First-principles data

We ran PET-OMat-S (machine-learned potential) on the iron gold silicide FeAuSi₂ in Pmn2₁ and found that its formation energy is -0.1 eV per atom.
We ran MACE-MPA-0 (machine-learned potential) on the lead cadmium tin sulfide PbCdSn₂S₄ in C2/m and found that its formation energy is -0.5 eV per atom.